First-principles data

We ran LAK ΔSCF on r2SCAN geometries on a Ga atom (neighbours O at 1.80, 1.82 and 1.86 Å; H at 1.69 Å; nearest metal Ga at 3.15 Å; 1.69 Å from the defect) at an O vacancy holding one H (charge -1; as H on metal; the missing O was bonded to 3 In and 1 Ga; nearest metals Zn at 1.4 Å, In at 1.8 Å, In at 2.3 Å, Ga at 3.0 Å and Ga at 3.5 Å) in low-density a-InGaZnO4 (ρ = 5.53 g/cm³) (remark: not checked against measurements; a learned potential made the glass; metals trap two of the electrons, and in HSE06 such forms are almost never as stable as charge +1; includes a lasting rearrangement of the glass; without the cell's charged background, about 0.2 eV higher per unit of positive charge) and found that its core-electron binding energy shift ΔCEBE of Ga 2p from the Ga mean in the defect-free film is 0.05 eV.
When a nitrogen–hydrogen defect pair (N_{O}–H_{i}) in o-HfO2 (Pca2_1, No. 29) (charge 0, at a 3-fold site of O, C1 symmetry, local vibrational mode: the 3rd highest of 3, a bend or wag of H across its bond to N) is calculated with HSE06 at r2SCAN's lattice (remark: may lie within the host's longitudinal optical band), the harmonic wavenumber is 838 cm⁻¹.
When LiIrAl2 (Fm-3m) is calculated with r2SCAN+SOC (remark: not checked against measurements), the ρλ at constant λ is 8.90 ×10⁻¹⁶ Ω m².
We ran HSE06+D3(BJ)//r2SCAN+rVV10 on a single Mn adatom on clean GaN(10-10) (remark: the same calculation in r2SCAN+rVV10 missed its lab check on metal adatoms) and found that its adsorption energy relative to the free atom (negative = bound) is -2.239 eV.
We ran rev-vdW-DF2 on cyclo[CH2CH2CH2CH2CH2]* → cyclo[CH2CH2CH2CH2CH]* + H* on Mo(321) (remark: this method missed its lab check) and found that its activation barrier relative to the adsorbed reactant is 0.35 eV and its E_TS relative to the gas-phase reactant is -0.30 eV.
We ran LAK on r2SCAN geometries on an O atom (bonded to 3 Ga; 3.57 Å from the defect) at an O vacancy (charge +2; the missing O was bonded to 1 In, 2 Ga and 1 Zn; nearest metals Ga at 1.9 Å, Ga at 2.2 Å, Zn at 2.3 Å, In at 2.7 Å and Ga at 3.0 Å) in In-Ga-Zn oxide (amorphous, 2:3:1 metal atomic ratio) (remark: such values missed their lab check; a learned potential made the glass) and found that its nuclear quadrupole coupling constant C_Q of ¹⁷O is 4.91 MHz.
We ran ωB97M-V//ωB97X-D3(BJ) on gaseous Ru(EtCp)Me (name: (ethylcyclopentadienyl)(methyl)ruthenium) (remark: a ground state's spin is unsure) and found that its Ru 4d contribution to the orbital occupied by the extra electron at the optimized anion geometry is 65 %, its C 2p contribution to the orbital occupied by the extra electron at the optimized anion geometry is 27 % and its r_rms of the extra electron's orbital in the relaxed anion is 1.8 Å.
When a carbon–zirconium defect pair (C_{Si}–Zr_{Si}) in alpha-quartz SiO2 (P3_221, No. 154) (charge 0, atom: C with 4 O at 1.36 to 1.41 Å, part of the defect) is calculated with DFT-r2SCAN, the C Bader charge q (ground state) is 2.31 e.
We ran HSE06 on r2SCAN geometries on an O atom (bonded to 2 In and 1 Ga at 1.88 to 2.33 Å) in amorphous In-Ga oxide (In:Ga = 1:2) (defect-free, quenched sample 2) (remark: such values missed their lab check; a learned potential made the glass; the sign means little, as η is near 1) and found that its nuclear quadrupole coupling constant C_Q of ¹⁷O is 5.07 MHz.
When silver interstitial in amorphous Na2Si2O5 (net charge +2, Fermi energy at midgap, cell average over ground-state sites) is calculated with DD-PBE0 on r2SCAN geometries (remark: not checked against measurements; a learned potential made the glass), the incorporation energy relative to an isolated Ag atom is 0.78 eV.
We ran DFT-r2SCAN on interstitial O in amorphous Ga2O3 (at a site where it rests at charge 0 as a peroxide ion, with O bonded to Ga at 1.88 Å, Ga at 2.08 Å, and O bonded to Ga at 1.88 Å, Ga at 2.01 Å) (remark: a learned potential made the glass; not checked against measurements, and a related check on crystals missed; the RPA puts such levels lower in energy; one site in one model) and found that its trap depth E_c − E_t (−2/0) is 1.71 eV.
When the gas-phase reaction cyclo[C(CH(CH3)2)CH2CH2C(CH3)CHCH] → cyclo[C(CH3)CH2CH2C(CHCH3)CHCH] + CH3 is calculated with a collision-limit estimate on r2SCAN-D4//PBE0-D3(BJ) with Lindemann falloff (remark: not checked against measurements), the upper bound on the rate constant as log10(k/s⁻¹), 300 °C, 100 Pa N2 is -2.1.